DFT-r2SCAN run on ScTi4Rh5 in P4/mmm finished: resistivity times mean free path along worst axis = 12.6 ×10⁻¹⁶ Ω m²
DFT-r2SCAN run on Pd3Au2Zn in Cmmm finished: resistivity times mean free path along worst axis = 18.6 ×10⁻¹⁶ Ω m²
DFT-r2SCAN run on Ba2Pd3AuSn4 in P-4m2 finished: resistivity times mean free path along worst axis = 42.0 ×10⁻¹⁶ Ω m²
DFT-r2SCAN run on CoNi2 in C2/m finished: resistivity times mean free path along worst axis = 9.19 ×10⁻¹⁶ Ω m², spin polarisation of current = 57 %
DFT-r2SCAN run on Pt3Ag4 in C2/m finished: resistivity times mean free path along worst axis = 20.1 ×10⁻¹⁶ Ω m²
DFT-r2SCAN run on Zr5Ge2Te2 in Cmce finished: resistivity times mean free path along worst axis = 71.5 ×10⁻¹⁶ Ω m²
DFT-r2SCAN run on Ag7SiF12 in R-3 finished: resistivity times mean free path along worst axis = 117 ×10⁻¹⁶ Ω m², spin polarisation of current = -91 %
DFT-r2SCAN run on ordered Mg2.5Zn0.5Pd in Pbam finished: resistivity times mean free path along worst axis = 14.0 ×10⁻¹⁶ Ω m²
DFT-r2SCAN run on Na3MnAs2 in Ibam finished: resistivity times mean free path along worst axis = 133 ×10⁻¹⁶ Ω m², spin polarisation of current = 100 %
DFT-r2SCAN run on SrPt2In7 in I4/mmm finished: resistivity times mean free path along worst axis = 20.1 ×10⁻¹⁶ Ω m²
DFT-r2SCAN run on PdCu9Au2 in P4/mmm finished: resistivity times mean free path along worst axis = 13.9 ×10⁻¹⁶ Ω m²
DFT-r2SCAN run on CaNi4P3 in P4/mmm finished: resistivity times mean free path along worst axis = 13.9 ×10⁻¹⁶ Ω m²
r2SCAN+rVV10 run on AlSnSe2 in I4/mcm finished: resistivity times mean free path along worst axis = 44.3 ×10⁻¹⁶ Ω m²
DFT-r2SCAN run on Mg2Ir2B in Cmmm finished: resistivity times mean free path along worst axis = 31.1 ×10⁻¹⁶ Ω m²
DFT-r2SCAN run on La3Pt8Cu in R3m finished: resistivity times mean free path along worst axis = 21.1 ×10⁻¹⁶ Ω m²
DFT-r2SCAN run on MnPt3 in P6_3/mmc finished: resistivity times mean free path along worst axis = 9.32 ×10⁻¹⁶ Ω m², spin polarisation of current = 23 %